Computed values

Q: What does ωB97M-V//r2SCAN+rVV10 give for the reaction WF6 → WF5* + F* (opening one of the surface's Si-O bonds) on amorphous SiO2 with 4.1 OH/nm² (1.45 nm² cell) (remark: r2SCAN+rVV10 missed its lab check on barriers; one patch of a glass that a learned potential made; the slab has a lower form)?
A: The activation barrier (from the adsorbed state) is 0.88 eV and the transition-state energy (relative to the separated reactants) is 0.33 eV.

Q: What does RPBE//r2SCAN+rVV10 give for the reaction SnH2* → Sn* + H2(g) (elimination from an adsorbed fragment; the group's H leaves with one of its own H atoms) bridging neighbouring atoms of two dimers in one row (Si and Si) on otherwise H-passivated Si(001)-(2 × 1) surface (2.36 nm² cell) (remark: not checked against measurements)?
A: The activation barrier is 1.52 eV and the reverse barrier (from the adsorbed products) is 1.16 eV.